DFT results

- IrWO5(110) in Amm2, No. 38, film thickness 6.8 Å: SevenNet-l3i5 (machine-learned potential) surface energy 1.03 J/m^2
- LaYAl2O6 in R32, No. 155: SevenNet-0 (machine-learned potential) atomic volume 10.8 Å³ per atom
- PdPtSbI(11-20) in P3m1, No. 156, film thickness 4.2 Å: GGA-PBE E_vac − EF 4.42 eV
- Ta(111) in Im-3m, No. 229, film thickness 5.7 Å: spline MEAM (force field) surface energy 3.12 J/m^2; vs experiment: Ta (Im-3m): mean surface energy 2.5 J/m² (at the melting point)
- Ti2PdZn in P4mm, No. 99: GGA-PBE atomic volume 15.7 Å³ per atom
- TiAl2 in I41/amd, (001) surface, 12.1 Å film: GGA-PBEsol nearest-neighbor distance averaged over all atoms 2.712 Å, geometric slab thickness excluding atomic radii 10.26 Å, minimum distance between any two atoms 2.673 Å
- ordered InP0.5Sb0.5(11-20) in P3m1, No. 156, film thickness 8.7 Å: GGA-PBEsol ionisation energy 4.97 eV
- ordered Ga0.5Al0.5As0.5Sb0.5(11-20) in P3m1, No. 156, film thickness 4.2 Å: HSE06 calculated VBM–CBM gap 2.28 eV